Calculated properties

Formula & Space group & System & Functional & Remark & Result & expt. \\
\hline
W4AlGe & I422 & - & HSE06 & - & formation energy 0.23 eV per atom & - \\
MgLaIrGe2 & I-4m2 & - & PET-MAD-S 1.6 (machine-learned potential) & - & shear modulus (Hill average) 40.59 GPa; Young's modulus (Hill average) 106.3 GPa; elastic constant C11 135.3 GPa; elastic constant C12 66.56 GPa; elastic constant C13 76.16 GPa; elastic constant C33 127.0 GPa & - \\
ordered GaP$_{0.4}$Sb$_{0.6}$ & I$\bar{4}$m2 & - & PET-OMat-S+D3(BJ) (machine-learned potential) & - & shear modulus (Hill average) 34.09 GPa; Young's modulus (Hill average) 85.87 GPa; elastic constant C11 113.0 GPa; elastic constant C12 23.86 GPa; elastic constant C13 43.70 GPa; elastic constant C33 87.73 GPa & - \\
Rb2Te & P4/nmm & - & SG4 & - & theoretical smallest direct gap 1.662 eV & - \\
WAlLuO$_6$ & P312 & - & PBEsol & - & static dielectric constant 23.7 & - \\
MgAl2Se4 & I-42m & - & GAM & - & formation energy -0.45 eV per atom & - \\
Al$_2$SSe$_2$ & I4$_1$md & - & rev-vdW-DF2 & doubtful: it includes the strain energy of another functional's geometry & formation energy -0.94 eV per atom & - \\
Bi2Sn3P6 & R3m & - & SevenNet-l3i5 (machine-learned potential) & - & formation energy 0.07 eV per atom & - \\
MnTi$_3$Nb$_2$ & R$\bar{3}$m & - & r²SCAN & - & lowest optical phonon at the zone centre (negative if imaginary) 113.8 cm⁻¹ & - \\
SrSn2Bi & P4/mmm & - & vdW-DF3-opt1 & - & volume 29.0 Å³ per atom & - \\
stannite CdAg$_2$GeSe$_4$ & I$\bar{4}$2m & - & HSE06 & doubtful: it includes the strain energy of another functional's geometry & formation energy -0.41 eV per atom & - \\
ordered In$_{0.8}$Ga$_{0.2}$P$_{0.6}$As$_{0.4}$ & R3m & +1.5% strain applied along the [11$\bar{2}$0] axis & MACE-MPA-0 (machine-learned potential) & - & volume 26.9 Å³ per atom & - \\
ZrCu2Ni2Ga & Imm2 & +1% biaxial strain in the (001) plane & LDA & - & density of states within about 0.2 eV of the Fermi level 0.714 states/eV per atom & - \\
L12 PtFe$_3$ & - & - & LDA & - & density of states within about 0.4 eV of the Fermi level 1.397 states/eV per atom; spin polarisation near the Fermi level -25.73 %; largest spin moment on one atom 2.607 μB & ordered moment 2.7 μB (Cu3Au type, for Fe, 4.2 K, atomically ordered) \\
Hf2NiSi2 & Immm & - & PBEsol & - & formation energy -0.91 eV per atom & - \\
Sn$_2$NbZrSb$_2$ & P4mm & with the lattice vectors of ZrNbGe$_2$Sb$_2$ & r2SCAN+SOC & - & density of states within about 0.2 eV of the Fermi level 0.268 states/eV per atom & - \\